DFT results

r²SCAN+D4 predicts that Li3Cu(C6H4O3N)4·4H2O in P1 has a computed least direct gap of 0.99 eV.
r²SCAN gives Zr3Ni in I-42m a shear modulus of 17 GPa and a Young's modulus of 50 GPa.
r²SCAN predicts that Zr30In4BCBi18 in P31m has a density of 9.50 g/cm³, a cohesive energy of 4.85 eV/atom and a states at Fermi level of 0.44 per eV per atom.
r²SCAN predicts that Co2Pt7 in P-31m has a density of 18.76 g/cm³, an energy above competing phases of 17 meV/atom, a cohesive energy of 5.57 eV/atom and a states at Fermi level of 0.77 per eV per atom.
a learned potential, at 300 K with vibrations, on a structure that the potential relaxed and DFT didn't predicts that MgSc6C2O6 in Fm-3m has a volume at 300 K with vibrations by a learned potential of 11.82 Å³ per atom.
r²SCAN gives NaSc6Hf7N14 in R-3 a computed band gap of 0.0 eV.
the study of doping limits (r²SCAN+rVV10, against HSE06's band edges) gives RbScTeSe in R3m a p-type doping limit above the valence-band top of -0.66 eV and a n-type doping limit below the conduction-band bottom of -0.25 eV.
r²SCAN+rVV10 predicts that BaBe2Sb2 in P-3m1 has a density of 5.26 g/cm³ and a cohesive energy of 3.52 eV/atom.
r²SCAN gives SrTi2O5 in Cmcm a density of 3.94 g/cm³, an energy above competing phases of 145 meV/atom and a cohesive energy of 6.42 eV/atom.
r²SCAN predicts that SnIrI5 in P4_1 (without spin polarization) has a formation energy of -0.3 eV/atom.
r²SCAN gives CsTi12Mo3C12O6 in P-62m an energy above competing phases of 21 meV/atom and a states at Fermi level of 0.25 per eV per atom.
r²SCAN predicts that MgNb8Ge4C6 in P2/m has a volume of 15 Å³/atom.
HSE06 gives Bi2Ge2S5 in P-3m1 a computed band gap of 1.1 eV.
HSE06 gives SrIr2O6 in P-31m a volume of 14 Å³/atom.
r²SCAN predicts that V4Au2C3 in R-3m has a volume of 11 Å³/atom.
r²SCAN predicts that Mg6Zn11As2Te14 in Fmm2 has a volume of 29 Å³/atom.
HSE06+D3 gives PtP4F12 in I-43m a volume of 16 Å³/atom.
r²SCAN+rVV10 predicts that KHg2GaS4 in I222 has a bulk modulus of 29 GPa.
r²SCAN+rVV10 predicts that Na4P2S6 (sodium hexathiohypodiphosphate) in C2/m has a shear modulus of 15 GPa and a Young's modulus of 38 GPa.
Experiment gives HfTiO4 (orthorhombic, Pbcn) an optical gap of 3.42 eV (film, annealed, indirect allowed transition, XPS Hf:Ti 0.38:0.62, optical absorption). HSE06 gives HfTiO4 (hafnium titanate) in P2_1/c a computed band gap of 4.6 eV.
r²SCAN predicts that YOsIr in Imma has a shear modulus of 70 GPa and a Young's modulus of 190 GPa.
r²SCAN+rVV10 gives RbIr4Al3Sb(001) surface in P4/nmm a work function of 1.8 eV.
r²SCAN predicts that NaLa(CN2)2 in I422 has a bulk modulus of 85 GPa.
HSE06 predicts that GaAlSb2 in I-42d has a computed least direct gap of 1.58 eV and a computed band gap with spin-orbit coupling of 1.19 eV.
r²SCAN predicts that CuNbO4 in P2/c has a density of 5.62 g/cm³, an energy above competing phases of 109 meV/atom and a cohesive energy of 5.45 eV/atom.
r²SCAN gives Sc4Ti2C4NBr in P-3m1 a volume of 13 Å³/atom.
r²SCAN gives a neutral Ga-site vacancy in ScZrAgGa in F-43m a change of the net moment by a vacancy of 1.66 μB.
r²SCAN predicts that Li2Au3 in P4_132 has a volume of 16 Å³/atom.
r²SCAN predicts that NiAs-type nickel(II) telluride in P6_3/mmc has a shear modulus of 34 GPa and a Young's modulus of 92 GPa.
r²SCAN predicts that Hf15Os16 in Fm-3m (without spin polarization) has a density of 17.70 g/cm³, a cohesive energy of 7.89 eV/atom and a states at Fermi level of 0.311 per eV per atom.
HSE06 gives SrAgScTeO6 in Pc a computed least direct gap of 4.03 eV and a computed band gap with spin-orbit coupling of 3.97 eV.
r²SCAN gives NiPt3 in R-3m a bulk modulus of 238 GPa.